Calculated properties

bcc iron | DFT (LDA) | Debye temperature from elastic wave velocities 531.7 K [observed: Debye temperature = 470 K (α, bulk)]